DFT results

Q: What does DFT (PBEsol) give for TaNb5W4Mo2 in #107?
A: The cell volume per atom is 16.4 Å^3/atom.